DFT results

According to r2SCAN meta-GGA, Al₂CsI₇ (Pnma) has an E_form of -1.00 eV per atom. According to HSEsol, Cs₄Sb₂IBrCl₁₀ (P4/mmm) has an E_form of -1.43 eV per atom. According to r²SCAN+rVV10, ZnNiP (F-43m) has an E_form of -0.20 eV per atom. At the r²SCAN+rVV10 level, Te₂S₅ (P-1) shows an E_form of 0.09 eV per atom. At the r2SCAN meta-GGA level, In₁₄Mg₄Sb₁₇ (Cm) shows an E_form of -0.27 eV per atom. According to r2SCAN meta-GGA, Gd3O4 (Pnma) has an E_form of -3.48 eV per atom. At the r2SCAN meta-GGA level, Mo₂InN₃ (R3m) shows an E_form of -0.36 eV per atom. According to r²SCAN+rVV10, LaCI (C2/m) has an E_form of -1.10 eV per atom. According to r2SCAN meta-GGA, InNaPo₂ (R-3m) has an E_form of -0.51 eV per atom. According to r²SCAN+U, vanadium(II) phosphate (C2/m) has an E_form of -2.44 eV per atom. According to r²SCAN+U, Cu₃NaO₄ (Pm-3n) has an E_form of -0.91 eV per atom. According to r2SCAN meta-GGA, NbRh₂NaO₆ (R-3) (spin polarisation off) has an E_form of -1.78 eV per atom. At the HSE06 hybrid DFT level, Te8O17F15 (P-1) shows an E_form of -1.32 eV per atom. At the HSE06 hybrid DFT level, CoNi₄GeO₈ (F-43m) shows an E_form of -1.45 eV per atom. At the r2SCAN meta-GGA level, ZrGa2 (Imma) (no spin) shows an E_form of -0.64 eV per atom. At the r2SCAN meta-GGA level, W₉C (Amm2) shows an E_form of 0.06 eV per atom. At the r2SCAN meta-GGA level, GaSiO2(BO3) (C2/c) shows an E_form of -2.49 eV per atom. At the r2SCAN meta-GGA level, Ir₅Ta₂Si (I4/mmm) shows an E_form of -0.67 eV per atom. At the r²SCAN+rVV10 level, Re3Se4F (C2/m) shows an E_form of -0.79 eV per atom. At the r2SCAN meta-GGA level, SnHfSrS₅ (Cmc2₁) shows an E_form of -1.44 eV per atom. According to r2SCAN meta-GGA, LaNiSn (Pnma) has an E_form of -0.65 eV per atom. According to r2SCAN meta-GGA, MoTi₂Te₄ (P2₁/m) has an E_form of -0.60 eV per atom. At the r2SCAN meta-GGA level, La2SiO4 (P-1) shows an E_form of -3.33 eV per atom. According to r²SCAN+rVV10, Al₂WAs₄ (P2₁) has an E_form of -0.30 eV per atom. According to r²SCAN+rVV10, MgSr₃As₆O₁₈I₂ (P3) has an E_form of -1.94 eV per atom. According to r2SCAN meta-GGA, GaVSi₂ (C2) has an E_form of -0.18 eV per atom. According to r2SCAN meta-GGA, MoHf₃Mg (P4/nmm) has an E_form of 0.01 eV per atom. According to r2SCAN meta-GGA, Sn₃InMgCs₃ (Pmn2₁) has an E_form of -0.33 eV per atom. At the r²SCAN+U level, RbFeO2 (P6322) shows an E_form of -1.70 eV per atom. According to r²SCAN+rVV10, CuAuGeSe3 (I222) has an E_form of -0.17 eV per atom. At the r2SCAN meta-GGA level, TiGa₂PtO₆ (P2/m) (spin polarisation off) shows an E_form of -1.93 eV per atom. At the r2SCAN meta-GGA level, Li3Ca2SbO6 (C2/m) shows an E_form of -2.40 eV per atom.